DFT results

compound & system & theory & remark & Ga 2p chemical shift in binding energy, referenced to the average of all Ga sites in the defect-free film [eV] \\
\hline
amorphous InGaZnO4 (cooled at 270 K/ps) & Ga atom (neighbours O at 1.88, 1.88, 1.98 and 1.99 Å; H at 1.80 Å; nearest metal In at 2.99 Å; 1.8 Å from the defect) at an O vacancy holding one H (charge +1; as H on metal; the missing O was bonded to 1 In, 1 Ga and 1 Zn; nearest metals Ga at 2.0 Å, In at 2.1 Å, Zn at 2.7 Å, In at 3.1 Å and Ga at 3.4 Å) & LAK ΔSCF on r2SCAN geometries & not checked against measurements; a learned potential made the glass; without the cell's charged background, about 0.2 eV higher per unit of positive charge & 0.04 \\